Calculated properties

compound; case; theory; remark; electronic reaction energy [eV]; reaction free energy with each gas at 1 bar (200 °C) [eV]; reaction free energy with each gas at 1 bar (300 °C) [eV]; reaction free energy with each gas at 1 bar (400 °C) [eV]
reaction Ru(CH3)Cp(CO)2(g) + 16 O3(g) → Ru(s) + 6 CO2(g) + 2 CO(g) + 16 O2(g) + 4 H2O(g); -; RPBE//rev-vdW-DF2; this method missed its lab check, putting depositions too far uphill; -55.14; -62.46; -64.03; -65.56
Mo(PF₃)₆(g) + 18 HCHO(g) → Mo(s) + 18 CO(g) + 6 PH₃(g) + 18 HF(g); -; RPBE//rev-vdW-DF2; this method missed its lab check, putting depositions too far uphill; 14.22; -3.94; -7.32; -10.69
the reaction Ir(cod)Cp(g) + 13 NH3(g) → Ir(s) + 13 HCN(g) + 43/2 H2(g); cod: 1,5-cyclooctadiene; rev-vdW-DF2; this method missed its lab check, putting depositions too far uphill; 27.40; 9.03; 6.24; 3.40
reaction NbH3Cp2(g) + 4 SiH3N(CH3)2(g) → NbSi2(s) + 2 cyclo[CH(SiH3)CHCHCHCH](g) + 4 CH3NCH2(g) + 13/2 H2(g); -; rev-vdW-DF2; this method missed its lab check, putting depositions too far uphill; 5.10; -0.46; -1.43; -2.41
the reaction 7/3 Al3Sc(s) + Al(C2H5)3(g) → 2 Al4C3(s) + 7/3 ScH2(s) + 31/6 H2(g); -; r2SCAN+rVV10//rev-vdW-DF2; this method missed its lab check, putting depositions too far uphill; -1.94; -4.86; -5.16; -5.47
the reaction RhCp(CO)2(g) + 17/6 H2(g) → Rh(s) + 2/3 CpH(g) + 2 CO(g) + 5/3 CH4(g); -; r2SCAN+rVV10//rev-vdW-DF2; this method missed its lab check, putting depositions too far uphill; -0.79; -1.00; -1.11; -1.21
reaction Al(N(CH3)2)3(g) + IrF6(g) + 3/2 H2(g) → IrAl(s) + 3 CH3NCH2(g) + 6 HF(g); -; optB88-vdW//rev-vdW-DF2; this method missed its lab check, putting depositions too far uphill; -2.97; -7.19; -8.03; -8.87
reaction Mo(CO)6(g) + Si2Cl6(g) + 3 H2(g) → MoSi2(s) + 6 CO(g) + 6 HCl(g); -; rev-vdW-DF2; this method missed its lab check, putting depositions too far uphill; 8.01; 2.85; 1.85; 0.86